DFT-HSE06 run on LiMnHfS4 in Imma, No. 74 finished: theoretical VBM–CBM gap = 1.09 eV
r2SCAN+U run on Cs2Mn(CO3)2 in R-3m, No. 166 finished: mh (∥ ab) = 1.6 m0
DFT-r2SCAN run on Mg5Au4Zn2 in C2/m, No. 12 finished: wavelength of the dip in R(λ) = 630 nm, R at the reflectance dip = 70 %
DFT-r2SCAN run on NiRuSn4 in I4/mcm, No. 140 finished: Ni 3d orbital occupancy per atom = 8.9, occupied Ni 3d band centre relative to EF = -1.71 eV, Ru 4d orbital occupancy per atom = 7.6, occupied Ru 4d band centre relative to EF = -2.41 eV, Sn 5s orbital occupancy per atom = 1.4, occupied Sn 5s band centre relative to EF = -7.51 eV
DFT-r2SCAN run on NbFe5 in F-43m finished: Nb 4d PDOS at EF (states/eV/Nb atom) = 0.65, Fe 3d PDOS at EF (states/eV/Fe atom) = 0.48
r2SCAN+rVV10 run on TaS3 in C2/m, No. 12 finished: plasma energy ħω_p = 2.04 eV, Fermi-surface rms average of vF = 5.58 ×10⁵ m/s, λ × ρ0 = 66.2 ×10⁻¹⁶ Ω m², lowest free-carrier plasma energy = 0.35 eV, max. plasma freq. = 3.43 eV, product of resistivity and electron mean free path along the most favourable axis = 23.3 ×10⁻¹⁶ Ω m²
r2SCAN+rVV10 run on K2TaI2Br4 in P-1, No. 2 finished: abs(m_spin) on Ta (SOC) = 0.58 Bohr magnetons
DFT-r2SCAN run on Sc4Fe3Ga16 in P4/mmm, No. 123 finished: D(EF) = 0.33 per eV per atom